crystal & system & theory & remark & initial-state Zn 1s binding-energy shift (relative to its element's mean in the defect-free film) [eV] & initial-state Zn 1s binding-energy shift (relative to the same atom without the defect) [eV] \\
\hline
amorphous GaZnO_x (Ga/Zn = 1/2) & Zn atom (bonded to 4 O; 3.69 Å from the defect) at interstitial H (charge -1; as H on metal; nearest metals Ga at 1.5 Å, Ga at 2.6 Å, Zn at 2.9 Å, Zn at 3.0 Å and Ga at 3.1 Å) & DFT (r2SCAN) & not checked against measurements; a learned potential made the glass; usually not the lowest form at this charge; includes a lasting rearrangement of the glass; without the cell's charged background, about 0.2 eV higher per unit of positive charge; with the core hole its sign may differ & -0.16 & -0.07 \\
amorphous InZnO_x (In/Zn = 1/3) & Zn atom (bonded to 5 O; to 4 O without the defect; 3.38 Å from the defect) at interstitial H (charge -1; as H on metal; nearest metals Zn at 1.7 Å, In at 1.9 Å, Zn at 2.2 Å, In at 2.5 Å and Zn at 2.9 Å) & DFT (r2SCAN) & not checked against measurements; a learned potential made the glass; usually not the lowest form at this charge; without the cell's charged background, about 0.2 eV higher per unit of positive charge; with the core hole its sign may differ & -0.32 & -0.01 \\
amorphous InZnO_x (In/Zn = 1/2) & Zn atom (bonded to 4 O; 3.68 Å from the defect) at an O vacancy with one H 2.9 Å away (charge -1; as H on metal; the missing O was bonded to 1 In and 3 Zn; the metals nearest to the vacant site are Zn at 1.5 Å, Zn at 1.6 Å, Zn at 1.9 Å, In at 2.7 Å and In at 2.9 Å) & DFT (r2SCAN) & not checked against measurements; a learned potential made the glass; metals trap two of the electrons, and in HSE06 such forms are almost never as stable as charge +1; without the cell's charged background, about 0.2 eV higher per unit of positive charge; with the core hole its sign may differ & -0.06 & -0.15 \\